First-principles data

## hexagonal GaInO₃
r²SCAN results
formation energy: -1.96 eV/atom